Computed values

The point defect La(Y)^{×} in LaYAl2O6 (R32) (40-site supercell, all Δμ = 0 relative to the elemental phases) was studied in MACE-MPA-0 (machine-learned potential), where its formation energy equals -0.11 eV.

Within PBE+D3(BJ), the point defect V(Se)^{×} (next to 3 Ga) in InGaSeTe (P3m1) (32-site supercell, all Δμ = 0 relative to the elemental phases) is found to have a formation energy of 2.69 eV.